Computed values

B3-type Al<sub>0.75</sub>Sc<sub>0.25</sub>N with cation-site occupancies of 8.33% Zn and 8.33% Hf, relaxed lattice parameters and positions (zero stress), one Al<sub>28</sub>Sc<sub>12</sub>Hf<sub>4</sub>Zn<sub>4</sub>N<sub>48</sub> SQS, no configurational averaging by LDA (remark: not checked against measurements) => ΔE vs. wurtzite (B4) 98.1 meV per formula unit
B3-type GaN with cation-site occupancies of 12.5% Be and 12.5% Si, relaxed lattice parameters and positions (zero stress), one Ga<sub>36</sub>Be<sub>6</sub>Si<sub>6</sub>N<sub>48</sub> SQS, no configurational averaging by LDA (remark: not checked against measurements) => ΔE vs. wurtzite (B4) -19.8 meV per formula unit